Mo2Se4Te2W in Cm, atomically thin sheet, 1 layer thick / r2SCAN / conduction-band effective mass: 0.52 mₑ
AlInPSb in P3m1 / mBEEF / calculated E_g (direct): 0.154 eV